| formula | space group | case | functional | result | expt. |
|---|---|---|---|---|---|
| TiSc2SiO7 | Cm, #8 | - | DFT (PBEsol) | isotropic aggregate V_S 4.098 km s⁻¹; Debye temperature from elastic constants 593.4 K | - |
| monoclinic ZrO2 | P21/c | (001) surface, 8.0 Å film | DFT (PBE) | electron affinity (EA) 3.18 eV | ZrO2 (phase not stated): electron affinity = 2.5 eV |
| HfZrNi2Sn2 | R3m | - | DFT-LDA | hole effective mass (harmonic mean over directions) 0.593 m0; VRH shear modulus G 85.79 GPa; E_Hill 215.5 GPa; c11 258.7 GPa; c12 88.30 GPa | - |
| ordered RbCl0.5I0.5 | P4/mmm, #123 | - | revPBE+D3(BJ) | c33 35.24 GPa; c44 5.68 GPa; VRH Poisson's ratio 0.263; polycrystalline longitudinal sound velocity 2.700 km s⁻¹; isotropic aggregate V_S 1.531 km s⁻¹; Debye temperature from elastic constants 152.6 K | - |